First-principles data

rev-vdW-DF2 gives IrF4/IrAl(110) with mixed Al/Ir termination a ΔZPVE on adsorption of 0.02 eV, an adsorbate net charge from Bader charge analysis of -2.05 e, a ΔΦ_ads at an area of 1.02 nm² per adsorbate of 0.20 eV and a highest harmonic wavenumber of the adsorbate of 429 1/cm.
rev-vdW-DF2 gives ring-closed CH2CH2CH2CH2CHCH adsorbed on the aluminum-terminated (110) face of Al3Ti a ΔZPVE on adsorption of 0 eV, an adsorbate net charge from Bader charge analysis of -0.07 e, a ΔΦ_ads at an area of 1.4 nm² per adsorbate of -0.49 eV and a highest harmonic wavenumber of the adsorbate of 3046 1/cm.
rev-vdW-DF2 gives Al(dmap)(CH3)2 adsorbed on Cu(111) (dmap: 1-dimethylamino-2-propoxide) a ΔZPVE on adsorption of 0 eV, an adsorbate net charge from Bader charge analysis of 0.00 e, a ΔΦ_ads at an area of 1.41 nm² per adsorbate of -1.33 eV and a highest harmonic wavenumber of the adsorbate of 3042 1/cm.
rev-vdW-DF2 gives AlF2I on Al-terminated Al3Ta(110) a ΔZPVE on adsorption of 0.01 eV, an adsorbate net charge from Bader charge analysis of -0.95 e, a ΔΦ_ads at an area of 1.4 nm² per adsorbate of 0.45 eV and a highest harmonic wavenumber of the adsorbate of 504 1/cm.